Calculated properties

| Formula | Symmetry | Case | Theory | Calculated min. direct gap [eV] |
|---|---|---|---|---|
| beta-silver bismuth diselenide | - | under biaxial strain of +0.8% in the (10-10) plane | GLLB-SC | 1.417 |
| Sc2O2Te | #139 | uniaxial strain ∥ [001]: +2% | HSE06 hybrid DFT | 2.407 |